GaIr3Lu2 in #166
functional: DFT (r2SCAN)
V/N: 17.2 Å^3/atom

ordered Mg0.75Zn0.25O in #221, at 20 GPa
functional: DFT-LDA
V/N: 8.4 Å^3/atom

HfSc4Mg3 in #123
functional: DFT (PBEsol)
V/N: 22.7 Å^3/atom

HfAg2Br2Cl4 in #12
functional: HSE06+D3
V/N: 27.7 Å^3/atom